First-principles data

calcium palladium copper phosphide Ca2PdCuP2 in P-6m2, #187, (0001) plane strained biaxially by -1% by GGA-PBEsol → D(E) averaged from about 0.2 eV below to about 0.2 eV above EF 0.208 states/eV per atom, elastic strain energy 3.181 meV per atom, mean in-plane stress σ∥ (positive = tensile) -2.683 GPa
YZnSn2 in P4/nmm, +3.6% uniaxial strain along [100] by GGA-PBEsol → D(E) averaged from about 0.2 eV below to about 0.2 eV above EF 0.412 states/eV per atom, elastic strain energy 7.910 meV per atom, uniaxial stress (tension positive) 3.089 GPa
intermetallic Sr2InBi5 in I4/mmm, #139, initial space group I4/mmm by r²SCAN → D(E) averaged from about 0.2 eV below to about 0.2 eV above EF 0.549 states/eV per atom
cerium molybdenum oxide Ce2MoO6 in I-42m, #121 by r²SCAN → D(E) averaged from about 0.2 eV below to about 0.2 eV above EF 1.781 states/eV per atom, spin polarization near EF 99.88 %, maximum atom-resolved spin moment 0.711 μB
intermetallic CrPt in Pmma, #51 by LDA (remark: not the ground state; doubtful) → D(E) averaged from about 0.2 eV below to about 0.2 eV above EF 0.921 states/eV per atom, average Fermi velocity 2.806 10⁵ m/s
intermetallic Lu2ZnNi2 in Immm, #71 by BLYP → D(E) averaged from about 0.2 eV below to about 0.2 eV above EF 0.608 states/eV per atom
Zr2WS2Se4 in P3m1, #156 by rev-vdW-DF2 → D(E) averaged from about 0.2 eV below to about 0.2 eV above EF 0.280 states/eV per atom
MgZnSiAl2 in I4mm by LDA (VWN) → D(E) averaged from about 0.2 eV below to about 0.2 eV above EF 0.319 states/eV per atom